Relaxed structures from a DFT study of La on Hf's site in a stack of amorphous HfO2 and amorphous SiO2 between TiN(001) electrodes with 1.7 more O per nm²

They can include metastable forms and reference structures, such as a clean host or a free molecule. Learned potentials proposed many of the starting structures, and made any amorphous part.

A periodic cell (Hf34LaN65O122Si24Ti65), relaxed in HSE06:
311
Lattice="10.79 0 0 0 10.79 0 -0.2897 2.055 31.5144" pbc="T T T"
N 10.557 1.166 0.03
N 1.427 3.602 0.023
N 5.533 4.458 0.042
N 0.56 7.756 0.047
N 6.371 0.318 0.059
N 3.913 1.972 0.059
N 8.05 2.783 0.134
N 9.695 5.311 0.112
N 7.186 6.886 0.121
N 4.665 8.581 0.094
N 8.862 9.447 0.057
N 2.252 10.274 0.087
Ti 4.32 10.642 0.107
Ti 5.945 2.333 0.201
Ti 3.466 4.07 0.168
Ti 1.032 5.734 0.171
Ti 5.06 6.532 0.17
Ti 2.628 8.15 0.17
N 8.458 0.725 2.116
Ti 10.556 1.117 2.105
N 1.803 1.553 2.099
Ti 3.846 1.943 2.133
N 5.968 2.377 2.142
Ti 8.108 2.781 2.119
N 10.119 3.211 2.081
N 3.468 4.031 2.131
N 7.623 4.847 2.108
Ti 9.621 5.29 2.143
N 0.965 5.695 2.117
Ti 3.056 6.1 2.096
N 5.135 6.531 2.131
Ti 7.231 6.938 2.112
N 9.28 7.369 2.093
N 2.62 8.2 2.119
N 6.797 9.024 2.084
Ti 8.847 9.434 2.148
N 0.138 9.859 2.064
Ti 2.197 10.338 2.134
N 4.309 10.677 2.126
Ti 6.397 0.324 2.158
Ti 1.355 3.537 2.158
Ti 5.615 4.462 2.185
Ti 0.507 7.831 2.172
Ti 4.755 8.616 2.176
N 6.382 0.293 4.237
N 10.521 1.147 4.228
Ti 5.948 2.331 4.182
N 8.034 2.801 4.232
N 1.389 3.62 4.212
Ti 3.449 4.067 4.211
N 5.532 4.456 4.232
N 9.688 5.276 4.208
Ti 1.018 5.73 4.193
N 3.054 6.123 4.241
Ti 5.077 6.553 4.201
N 7.208 6.94 4.225
N 0.545 7.787 4.202
Ti 2.598 8.165 4.238
N 4.715 8.61 4.23
Ti 6.828 9.064 4.205
N 8.87 9.441 4.209
Ti 0.111 9.85 4.222
N 2.215 10.279 4.24
Ti 8.398 0.754 4.322
Ti 1.842 1.553 4.311
N 3.866 1.968 4.254
Ti 10.107 3.223 4.272
Ti 7.6 4.829 4.284
Ti 9.306 7.325 4.281
Ti 4.343 10.688 4.252
Ti 0.572 7.817 6.246
Ti 10.553 1.116 6.336
N 5.948 2.375 6.331
Ti 1.331 3.601 6.289
N 3.449 4.052 6.299
Ti 5.57 4.486 6.272
Ti 9.639 5.303 6.264
N 0.967 5.716 6.322
N 5.125 6.536 6.288
N 2.647 8.203 6.314
Ti 4.749 8.59 6.28
Ti 8.852 9.41 6.276
Ti 2.208 10.315 6.347
N 4.291 10.684 6.347
Ti 6.364 11.081 6.315
N 8.445 0.718 6.353
N 1.792 1.571 6.36
Ti 3.836 2.004 6.408
Ti 8.022 2.813 6.371
N 10.079 3.212 6.379
N 7.611 4.871 6.358
Ti 3.119 6.107 6.389
Ti 7.149 6.93 6.365
N 9.273 7.358 6.359
N 6.8 9.031 6.375
N 0.139 9.854 6.362
Ti 3.433 4.094 8.336
N 5.506 4.467 8.324
N 4.764 8.63 8.344
Ti 4.397 10.62 8.328
Ti 8.37 0.729 8.386
Ti 1.761 1.612 8.388
Ti 5.906 2.364 8.408
Ti 10.107 3.309 8.4
N 1.342 3.667 8.394
Ti 7.579 4.783 8.412
N 9.683 5.275 8.371
Ti 0.932 5.746 8.388
Ti 5.135 6.575 8.351
Ti 9.353 7.312 8.41
N 0.561 7.801 8.369
Ti 2.609 8.189 8.352
N 8.881 9.432 8.352
Ti 0.045 9.78 8.421
N 6.359 11.092 8.445
N 10.527 1.138 8.495
N 3.842 1.97 8.517
N 3.055 6.14 8.484
N 7.213 6.947 8.488
Ti 6.847 9.114 8.548
N 8.006 2.794 8.571
N 2.259 10.274 8.606
O 2.886 8.121 10.329
O 0.171 9.902 10.349
O 8.489 0.745 10.45
O 5.824 2.511 10.419
O 7.549 4.817 10.433
O 9.213 7.186 10.445
O 1.648 1.969 10.54
O 3.102 4.095 10.515
O 1.014 5.887 10.466
O 5.184 6.521 10.453
O 7.115 8.966 10.516
O 10.063 3.093 10.613
Hf 3.823 2.164 10.679
Hf 3.254 6.178 10.666
Hf 7.167 6.835 10.692
Hf 7.758 2.81 10.927
Hf 10.582 1.027 10.993
Hf 2.152 9.848 10.954
O 3.924 10.917 11.158
Hf 0.965 4.055 11.352
Hf 10.462 7.213 11.963
Hf 7.846 10.227 12.006
O 1.398 8.25 12.299
O 1.209 11.019 12.332
O 6.845 1.236 12.476
O 10.41 5.216 12.503
O 2.62 5.644 12.56
O 9.483 1.157 12.69
O 3.854 2.236 12.714
O 9.323 8.904 12.668
O 7.994 3.563 12.797
O 7.133 6.772 12.777
O 6.065 9.601 12.858
O 5.081 4.566 13.089
Hf 4.884 11.267 13.224
O 1.321 3.449 13.344
O 4.172 7.711 13.736
Hf 6.835 4.94 13.761
Hf 2.3 7.293 13.818
Hf 3.376 4.013 13.911
Hf 8.135 1.83 14.076
O 10.512 7.117 14.116
Hf 6.074 8.022 14.157
O 3.459 10.348 14.263
La 1.591 1.109 14.368
O 8.121 10.476 14.38
Hf 10.632 4.889 14.515
Hf 9.687 9.04 14.713
O 9.717 3.099 15.028
O 1.789 5.625 14.973
O 5.863 11.739 14.965
O 3.424 2.283 15.115
O 6.784 3.326 15.084
O 6.063 6.262 15.163
O 8.537 5.372 15.372
O 1.717 8.516 15.371
O 10.602 10.74 15.406
O 7.942 8.271 15.478
O 5.464 9.195 15.741
O 4.241 4.371 15.752
Hf 3.485 9.331 16.142
O 8.204 1.546 16.154
Hf 5.074 2.429 16.241
Hf 7.013 10.476 16.321
O 3.436 7.161 16.478
Hf 8.204 3.682 16.619
O -0.053 5.362 16.641
O 10.189 8.076 16.703
Hf 4.945 5.849 16.815
Hf 1.325 6.919 16.784
Hf 8.514 6.843 16.928
O 2.852 11.015 16.883
Hf 10.096 1.171 16.978
O 1.015 2.49 16.994
O 6.261 3.857 17.494
O 6.592 6.872 17.64
O 8.803 10.402 17.611
O 6.121 11.805 17.576
O 9.532 2.864 17.939
O 4.096 2.512 18.095
O 8.578 5.117 18.101
O 6.646 9.348 18.136
Hf 2.302 1.574 18.27
Hf 0.299 4.1 18.324
O 1.364 8.419 18.254
O 0.443 11.044 18.384
O 1.61 5.762 18.469
O 3.987 8.989 18.529
Hf 10.229 9.206 18.579
O 4.402 6.13 18.711
O 9.037 7.472 18.982
Hf 5.585 7.882 19.107
Hf 5.93 2.845 19.253
O 1.825 3.352 19.348
Hf 7.17 10.804 19.412
O 7.608 1.904 19.484
Hf 2.463 8.97 19.826
Hf 2.887 5.368 19.988
O 2.707 11.2 20.019
Hf 8.483 5.801 20.072
O 5.317 11.818 20.141
O 9.001 10.14 20.184
O 10.229 4.661 20.396
O 7.104 4.223 20.475
O 4.642 4.284 20.492
O 6.305 6.543 20.542
O 0.419 9.085 20.52
O 3.073 7.324 20.597
O 6.327 9.238 20.685
Si 3.97 11.547 20.978
Si 5.898 5.093 21.162
Si 10.055 9.856 21.385
O 1.734 5.05 21.59
O 4.164 10.099 21.721
Si 0.302 4.405 21.849
O 3.806 1.998 21.999
O 8.459 6.206 21.988
O -0.094 11.159 22.024
Si 5.719 9.687 22.107
O 0.383 2.835 22.252
O 9.333 8.959 22.502
O 6.532 11.009 22.588
O 5.738 5.051 22.76
Si 0.475 12.247 23.056
O 10.343 5.022 23.151
O 5.685 8.628 23.312
O 2.001 11.861 23.448
O 6.568 2.695 23.498
Si 8.948 5.782 23.454
Si 3.407 1.824 23.582
O 0.708 8.349 23.778
Si 6.243 11.957 23.889
Si 6.402 4.231 24.003
Si 9.884 8.492 23.954
O 3.236 9.125 24.132
O 7.863 4.866 24.249
O 4.651 11.791 24.227
O 9.204 7.1 24.359
O 3.226 3.148 24.485
O 10.483 12.077 24.463
Si 4.665 8.489 24.553
Si 1.822 8.826 24.85
O 4.388 6.94 24.898
O 9.611 9.643 25.047
O 7.134 11.455 25.101
O 5.436 4.228 25.313
Si -0.181 10.837 25.524
O 1.299 10.171 25.554
Si 3.906 3.883 25.773
O 2.046 7.639 25.931
O 5.189 9.135 25.943
O 3.026 5.187 26.142
Si 3.367 6.736 26.158
Si 7.186 11.578 26.718
O 7.876 2.212 27.023
O 10.295 11.344 26.992
O 3.828 3.087 27.171
O 7.91 10.225 27.226
O 5.653 11.697 27.234
O 4.101 7.308 27.497
Si 4.972 8.688 27.507
O 8.247 4.826 27.634
O 8.719 7.515 27.676
O 1.722 12.465 27.662
O 10.193 3.015 27.857
Si 8.597 3.278 28.012
Si 0.147 12.381 28.056
O 6.374 8.483 28.233
Si 7.953 8.897 28.168
O 4.2 9.859 28.345
Si 2.872 2.551 28.376
Si 8.568 6.134 28.57
Si 5.014 11.256 28.649
O 3.938 12.376 29.232
O 2.136 3.529 29.412
O 8.107 2.95 29.512
O 9.816 5.662 29.506
O 8.707 9.302 29.534
O -0.049 11.845 29.546
O 7.361 6.508 29.593
O 6.238 11.067 29.64
Ti 8.136 2.808 31.315
Ti 1.667 3.615 31.255
Ti 9.902 5.295 31.318
Ti 8.989 9.361 31.323
Ti 7.261 6.858 31.372
Ti -0.18 11.895 31.37
N 2.765 8.171 31.456
Ti 6.528 11.143 31.472

A periodic cell (Hf35N65O122Si24Ti65), relaxed in HSE06:
311
Lattice="10.79 0 0 0 10.79 0 -0.2897 2.055 31.5144" pbc="T T T"
N 6.426 0.354 0.084
N 10.614 1.19 0.055
N 3.97 2.001 0.079
N 8.124 2.824 0.145
N 1.486 3.641 0.052
N 5.595 4.486 0.074
N 9.751 5.349 0.121
N 7.247 6.92 0.138
N 0.619 7.789 0.069
N 4.725 8.616 0.114
N 8.926 9.474 0.071
N 2.313 10.302 0.121
Ti 4.381 10.678 0.127
Ti 6.009 2.37 0.228
Ti 3.53 4.108 0.196
Ti 1.096 5.763 0.196
Ti 5.129 6.558 0.202
Ti 2.699 8.184 0.203
N 8.528 0.755 2.135
Ti 10.619 1.149 2.125
N 1.873 1.586 2.124
Ti 8.163 2.816 2.132
N 10.187 3.241 2.111
N 7.694 4.879 2.134
N 1.032 5.727 2.147
Ti 3.115 6.127 2.123
Ti 7.313 6.968 2.147
N 9.348 7.399 2.113
N 2.689 8.228 2.147
N 6.872 9.053 2.101
N 0.206 9.889 2.096
N 4.38 10.709 2.146
Ti 6.482 0.356 2.187
Ti 3.934 1.978 2.159
N 6.042 2.408 2.17
Ti 1.425 3.57 2.187
N 3.539 4.063 2.163
Ti 5.687 4.494 2.216
Ti 9.697 5.326 2.174
N 5.205 6.564 2.16
Ti 0.564 7.861 2.194
Ti 4.831 8.654 2.203
Ti 8.911 9.449 2.167
Ti 2.257 10.366 2.169
Ti 6.038 2.36 4.202
N 1.465 3.652 4.244
N 9.769 5.307 4.241
Ti 1.109 5.739 4.237
Ti 5.157 6.575 4.231
N 0.634 7.816 4.23
Ti 6.891 9.089 4.218
N 8.954 9.47 4.238
N 6.459 0.321 4.259
Ti 8.494 0.778 4.346
N 10.606 1.178 4.252
Ti 1.912 1.607 4.333
N 3.943 1.999 4.295
N 8.12 2.828 4.266
Ti 10.185 3.243 4.309
Ti 3.528 4.101 4.257
N 5.616 4.482 4.263
Ti 7.685 4.856 4.314
N 3.137 6.148 4.271
N 7.289 6.966 4.254
Ti 9.379 7.362 4.305
Ti 2.696 8.182 4.254
N 4.792 8.635 4.253
Ti 0.21 9.9 4.289
N 2.296 10.311 4.26
Ti 4.403 10.713 4.297
Ti 1.447 3.634 6.333
N 3.546 4.085 6.35
Ti 5.655 4.502 6.301
Ti 9.745 5.338 6.297
N 5.222 6.562 6.325
Ti 0.649 7.843 6.287
N 2.737 8.233 6.338
Ti 4.849 8.623 6.294
Ti 8.955 9.418 6.313
Ti 6.47 11.107 6.33
N 8.535 0.741 6.38
Ti 10.624 1.134 6.361
N 1.886 1.599 6.402
N 6.043 2.399 6.352
Ti 8.086 2.853 6.438
N 10.174 3.24 6.41
N 7.703 4.899 6.375
N 1.063 5.743 6.356
Ti 3.193 6.147 6.426
Ti 7.266 6.944 6.388
N 9.37 7.381 6.402
N 6.9 9.05 6.4
N 0.221 9.881 6.395
Ti 2.298 10.341 6.367
N 4.394 10.707 6.36
Ti 3.966 2.027 6.468
N 4.876 8.646 8.348
Ti 4.484 10.603 8.308
Ti 8.477 0.711 8.421
Ti 1.83 1.657 8.434
Ti 6.023 2.385 8.437
Ti 10.21 3.336 8.419
Ti 3.53 4.176 8.391
N 5.613 4.484 8.361
Ti 7.669 4.829 8.412
N 9.791 5.303 8.398
Ti 1.074 5.774 8.422
Ti 5.209 6.594 8.389
N 0.669 7.83 8.422
Ti 2.71 8.196 8.378
N 8.984 9.443 8.395
Ti 0.188 9.83 8.436
N 1.45 3.703 8.476
N 7.313 6.958 8.541
Ti 9.461 7.344 8.456
N 6.441 11.101 8.466
N 10.633 1.169 8.554
N 3.932 2.008 8.582
N 8.118 2.815 8.593
N 3.163 6.186 8.585
Ti 6.95 9.119 8.566
N 2.377 10.325 8.678
O 3.098 8.262 10.298
O 8.548 0.732 10.448
O 5.301 6.47 10.442
O 0.295 9.951 10.44
O 5.947 2.5 10.529
O 7.692 4.827 10.478
O 1.149 5.905 10.543
O 9.326 7.139 10.504
O 1.777 1.976 10.604
Hf 3.961 2.193 10.602
O 3.294 4.134 10.635
O 7.184 8.936 10.576
O 10.186 3.103 10.687
Hf 7.279 6.818 10.735
Hf 7.904 2.854 10.806
Hf 3.401 6.393 10.933
Hf 10.626 1.059 11.03
Hf 2.22 9.855 11.056
Hf 1.182 4.035 11.372
O 3.949 11.096 11.547
Hf 10.652 7.087 11.981
Hf 7.968 10.122 12.069
O 1.57 8.186 12.22
O 1.286 11.139 12.475
O 6.744 0.946 12.639
O 9.418 0.946 12.633
O 2.579 5.489 12.632
O 10.628 5.108 12.657
O 9.361 8.659 12.721
O 8.046 3.325 12.835
O 6.993 6.479 12.844
O 4.097 7.562 12.756
O 6.197 9.277 13.061
O 5.19 4.219 13.251
O 1.548 3.14 13.358
Hf 4.99 10.863 13.363
Hf 7.016 4.651 13.891
Hf 2.388 7.169 13.914
Hf 3.381 4.102 14.022
Hf 5.678 7.518 14
Hf 8.131 1.652 14.125
O 0.236 7.304 14.113
O 3.788 1.884 14.184
O 3.247 10.097 14.27
O 8.343 10.345 14.316
Hf 1.905 11.629 14.269
Hf -0.046 4.3 14.576
Hf 9.858 8.834 14.734
O 9.935 2.459 14.871
O 4.133 6.262 14.867
O 8.897 5.203 14.97
O 1.777 5.373 15.005
O 0.366 10.411 15.01
O 5.947 11.416 15.13
O 6.99 3.141 15.33
O 7.963 8.108 15.423
O 6.495 5.994 15.524
O 5.39 8.946 15.557
O 2.308 7.938 15.817
O 4.057 3.813 15.876
Hf 7.218 9.987 16.016
O 8.225 1.125 16.235
O 1.41 1.843 16.16
Hf 4.731 1.92 16.252
Hf 8.334 6.396 16.524
Hf 10.317 11.696 16.462
O 0.129 4.696 16.63
Hf 3.688 9.137 16.615
Hf 4.775 5.546 16.714
O 10.189 7.439 16.718
O 9.317 9.826 16.806
O 3.49 11.182 16.78
Hf 1.301 6.386 16.89
Hf 7.771 2.879 17.276
O 4.663 7.449 17.437
O 6.176 1.518 17.655
O 6.023 4.169 17.658
O 9.724 2.417 17.759
O 2.981 5.585 17.774
O 8.607 4.834 18.002
O 6.786 9.72 18.038
Hf 2.112 1.576 18.118
O 0.58 10.943 18.055
O 3.89 2.549 18.158
O 7.083 6.84 18.23
O 1.499 8.388 18.181
Hf 10.308 8.936 18.355
Hf 10.532 4.086 18.534
O 4.027 9.379 18.727
O 0.689 5.891 18.807
Hf 5.73 8.149 18.989
O 1.437 3.211 19.062
O 7.503 2.375 19.349
Hf 5.512 3.141 19.283
O 9.26 7.613 19.366
Hf 7.045 11.178 19.406
Hf 2.38 5.481 19.846
Hf 2.36 9.079 19.835
Hf 8.238 6.002 19.877
O 8.929 10.509 19.897
O 2.606 11.359 19.949
O 5.251 12.028 20.162
O 4.229 4.581 20.297
O 6.65 4.592 20.392
O 2.794 7.308 20.435
O 0.375 9.377 20.369
O 9.738 4.587 20.479
O 5.527 6.914 20.556
O 6.348 9.532 20.617
Si 3.849 11.685 20.922
Si 5.436 5.41 21.102
Si 9.937 10.139 21.132
O 1.337 5.042 21.453
O 4.089 10.226 21.63
O 7.979 6.444 21.785
Si -0.11 4.522 21.867
O 10.536 11.414 21.882
O 3.686 2.135 21.954
Si 5.653 9.851 22.048
O 9.23 9.234 22.267
O 0.05 3.039 22.448
O 6.418 11.181 22.576
O 5.295 5.144 22.68
Si 0.292 1.59 23.043
O 9.954 5.347 23.036
Si 8.532 6.089 23.248
O 5.574 8.764 23.227
O 1.844 11.996 23.331
O 6.374 2.861 23.444
Si 3.251 1.943 23.539
O 0.517 8.435 23.646
Si 9.696 8.715 23.739
Si 6.101 4.402 23.897
Si 6.098 12.12 23.88
O 3.088 9.165 23.983
O 7.497 5.17 24.091
O 8.826 7.423 24.104
O 4.5 11.912 24.184
O 3.037 3.233 24.481
Si 4.534 8.59 24.459
O 10.368 12.169 24.468
Si 1.667 8.873 24.706
O 4.275 7.037 24.821
O 9.476 9.796 24.913
O 7.013 11.628 25.078
O 5.236 4.342 25.265
O 1.193 10.226 25.427
Si 10.514 10.906 25.487
Si 3.733 3.971 25.766
O 1.904 7.697 25.791
O 5.037 9.256 25.85
O 2.877 5.291 26.119
Si 3.242 6.837 26.079
Si 7.147 11.665 26.701
O 7.879 2.27 27.029
O 10.283 11.353 26.99
O 3.729 3.179 27.162
O 7.862 10.287 27.172
O 5.629 11.789 27.247
O 3.974 7.432 27.406
Si 4.902 8.778 27.422
O 8.274 4.873 27.653
O 8.712 7.57 27.659
O 1.722 12.466 27.689
O 10.207 3.028 27.852
Si 8.617 3.322 28.023
O 6.329 8.506 28.089
Si 7.911 8.947 28.124
Si 0.143 12.386 28.062
O 4.191 9.935 28.326
Si 2.846 2.59 28.401
Si 8.588 6.196 28.576
Si 5.019 11.315 28.664
O 3.952 12.447 29.242
O 2.119 3.558 29.446
O 8.147 2.985 29.528
O 9.843 5.723 29.51
O 8.652 9.35 29.506
O 7.386 6.581 29.601
O 6.247 11.1 29.643
O -0.042 11.856 29.555
Ti 8.204 2.835 31.332
Ti 1.713 3.653 31.307
Ti 9.943 5.347 31.323
Ti 9.012 9.394 31.3
Ti 7.327 6.9 31.394
Ti -0.131 11.914 31.381
N 2.83 8.202 31.483
Ti 6.566 11.166 31.492
